Computed values

When TlPdTc2O8 [P-1] is calculated with r2SCAN, the electron effective mass m* is 1.70 m₀.